Simulation summary

formula & space group & case & method & remark & relative energy vs. the Cm ordering with 64% heteroatomic pairs [meV/atom] \\
\hline
PbCd3Se2S2 & P1 & P1 order with 68% unlike pairs & HSE06 hybrid DFT & doubtful: it includes the strain energy of another functional's geometry & 7.187 \\